First-principles data

When the (010) surface of InAlN2 [Cm] (8.3 Å film) is calculated with SCAN (remark: doubtful: it includes the strain energy of another functional's geometry), the specific surface energy is 1.80 J/m2.
When the indium(II) telluride-II(001) surface (12.6 Å slab) is calculated with DFT (LDA) (remark: doubtful: it includes the strain energy of another functional's geometry), the specific surface energy is 0.38 J/m2.
We ran DFT-r2SCAN on the W2Mo(001) surface [I4/mmm] (18.9 Å slab) (remark: doubtful: it includes the strain energy of another functional's geometry) and found that its specific surface energy is 4.38 J/m2.
When the ordered GaP0.8As0.2(11-20) surface [R3m] (7.8 Å slab) is calculated with DFT-PBEsol, the specific surface energy is 0.82 J/m2.
When the (110) surface of chalcopyrite Ga2PAs [I-42d] (17.7 Å film) is calculated with PBE+D3(BJ) (remark: doubtful: it includes the strain energy of another functional's geometry), the specific surface energy is 0.99 J/m2.
When the ordered Mg0.5Zn0.5Se(10-10) surface [P6_3mc] (7.2 Å slab) is calculated with DFT-PBE, the specific surface energy is 0.38 J/m2.
We ran PET-MAD-S 1.6 (machine-learned potential) on the Zr3CN2(001) surface [I4/mmm] (13.8 Å slab) and found that its specific surface energy is 1.29 J/m2.
We ran rigid-ion Morse (force field) on the (010) surface of SnGeO4 [P21/c] (9.9 Å film) and found that its specific surface energy is 2.04 J/m2.
We ran DFT (LDA) on the WRu3(0001) surface [P6_3/mmc] (4.3 Å slab) (remark: doubtful: it includes the strain energy of another functional's geometry) and found that its specific surface energy is 3.09 J/m2.
We ran PET-OMAD-S (machine-learned potential) on the BaCuSbF(100) surface [P4/nmm] (4.5 Å slab) and found that its specific surface energy is 0.41 J/m2.
We ran DFT-PBEsol on the 4H-metallic silver(0001) surface (4.8 Å slab) (remark: doubtful: it includes the strain energy of another functional's geometry) and found that its specific surface energy is 0.99 J/m2. Experiment gives Ag (Fm-3m) a mean surface energy of 1.13 J/m².
When the (110) surface of zinc-blende AlAs [F-43m] (12.2 Å film) is calculated with DFT-PBE, the specific surface energy is 0.71 J/m2.
When the Hg2CuTi-type Cr2CoAl(110) surface (6.1 Å slab) is calculated with MACE-MPA-0 (machine-learned potential), the specific surface energy is 2.06 J/m2.
We ran DFT-PBE on the PbSnSSe(11-20) surface [R3m] (8.4 Å slab) (remark: doubtful: it includes the strain energy of another functional's geometry) and found that its specific surface energy is 0.16 J/m2.
When the Hg3Se2Te(010) surface [Imm2] (13.6 Å slab) is calculated with PBE+D3(BJ) (remark: doubtful: it includes the strain energy of another functional's geometry), the specific surface energy is 0.36 J/m2.
We ran DFT (LDA) on the (001) surface of rock-salt TiN [Fm-3m] (8.4 Å film) and found that its specific surface energy is 1.75 J/m2.
When the wurtzite zinc telluride(11-20) surface (8.5 Å slab) is calculated with DFT (LDA), the specific surface energy is 0.38 J/m2. In the lab, ZnTe (F-43m) shows a surface energy of 0.56 J/m² ((110) face, fracture energy, fracture experiments).
When the Cs2HfS3(010) surface [P2_1/m] (3.9 Å slab) is calculated with DFT-PBEsol, the specific surface energy is 0.15 J/m2.
We ran PET-OMat-S (machine-learned potential) on the (001) surface of NiFe [Pmma] (4.3 Å film) and found that its specific surface energy is 2.06 J/m2.
When the Mo4GaS8(001) surface [F-43m] (4.8 Å slab) is calculated with SevenNet-0 (machine-learned potential), the specific surface energy is 0.31 J/m2.
When the cobalt distannide(101) surface [I4/mcm] (10.2 Å slab) is calculated with PET-OMat-S (machine-learned potential), the specific surface energy is 0.71 J/m2.
When the Al4P2S3(11-20) surface [P-6m2] (7.5 Å slab) is calculated with PET-MAD-S 1.6 (machine-learned potential), the specific surface energy is 0.96 J/m2.
We ran SevenNet-0+D3(BJ) (machine-learned potential) on the ordered Ge0.5Si0.5O2(110) surface [C222_1] (15.0 Å slab) and found that its specific surface energy is 1.17 J/m2.
We ran PET-OMat-S (machine-learned potential) on the elemental ruthenium(001) surface [Fm-3m] (21.0 Å slab) and found that its specific surface energy is 2.95 J/m2.
We ran SevenNet-l3i5 (machine-learned potential) on the CoAl4(10-11) surface [R-3m] (7.3 Å slab) and found that its specific surface energy is 0.95 J/m2.
We ran DFT-PBEsol on the ordered NiGe0.5Si0.5(100) surface [P2_1] (13.7 Å slab) and found that its specific surface energy is 0.77 J/m2.
We ran DFT-PBEsol on the orthorhombic nickel monogermanide(100) surface [Pnma] (5.4 Å slab) (remark: doubtful: it includes the strain energy of another functional's geometry) and found that its specific surface energy is 1.87 J/m2.
We ran PET-OMat-S (machine-learned potential) on the HfTiN(100) surface [Cmmm] (13.9 Å slab) and found that its specific surface energy is 1.92 J/m2.
We ran EAM (force field) on the PdNi(001) surface [C2/m] (8.6 Å slab) and found that its specific surface energy is 1.81 J/m2.
We ran DFT-r2SCAN on the hafnium(IV) oxide(100) surface [P4_2/nmc] (7.2 Å slab) (remark: doubtful: it includes the strain energy of another functional's geometry) and found that its specific surface energy is 1.28 J/m2.
We ran WC on the chalcopyrite zinc tin diarsenide(110) surface [I-42d] (6.2 Å slab) (remark: doubtful: it includes the strain energy of another functional's geometry) and found that its specific surface energy is 0.67 J/m2.
We ran DFT-PBEsol on the alpha-sodium vanadium trioxide(001) surface (5.5 Å slab) and found that its specific surface energy is 0.36 J/m2.